DFT results

WS2 (space group P63mc) by rev-vdW-DF2 => density of states within about 0.2 eV of the Fermi energy 0.369 states/eV per atom
monoclinic Te5Se3O16 (space group No. 6) by rVV10 => average electron effective mass 1.01 m0
monoclinic VZnBr4 (vanadium zinc bromide) (space group No. 12) by r²SCAN+rVV10 (remark: not the ground state) => magnetic moment 0.50 μ_B/atom
full-Heusler TiFe2Ge, lattice fixed to that of TiFe2Si by LDA (remark: without LO-TO splitting) => highest optical phonon frequency at Γ 332 cm-1
trigonal Cd2Zn4S3Se3 (space group No. 156) by DD-PBE0 => computed lowest direct band-gap energy E_dir 1.798 eV
monoclinic ordered MoSSe0.5Te0.5 (space group No. 8) by HSE06+D3(BJ) (remark: without LO-TO splitting) => highest optical phonon frequency at Γ 460 cm-1
monoclinic SnHfSi2O7 (space group No. 5) by r²SCAN+D3(BJ)-ATM => computed band gap 3.43 eV
cubic Na8Se3O (space group No. 221) by PBEsol => cell volume per atom 22.8 Å³/atom